Computed values

Task: estimate the r2SCAN result for an O atom (bonded to 2 In, 1 Ga and 1 Zn at 1.92 to 2.27 Å) in a-InGaZnO4 obtained at a quenching rate of 3 K ps⁻¹ (non-defective cell, melt-quench realization 8) (remark: such values missed their lab check; a learned potential made the glass).
Answer: ¹⁷O NMR quadrupolar coupling parameter C_Q 1.41 MHz and quadrupolar asymmetry 0.28